Computed values

monoclinic Sr2SiCN4 (C2/m, no. 12) by PBEsol → calculated direct band gap 1.649 eV
β-WSi2, -1.6% uniaxial strain along [1-100] by HSE06 → calculated direct band gap 1.087 eV
Ag3P11 (Cm), +2% biaxial strain in the (100) plane by HSE06 → calculated direct band gap 1.885 eV, median photon energy of the optical transitions 4.812 eV
orthorhombic GaVO4 (Pnc2, no. 30) by HSE06 → calculated direct band gap 3.437 eV